DFT results

PET-MAD-S 1.6 (machine-learned potential) predicts that the neutral V_Ge defect in GeSb2Te4 in R3m (28-atom cell, μi = μi(pure element)) (remark: doubtful: it includes the strain energy of another functional's geometry) has a formation energy E_f of 0.78 eV.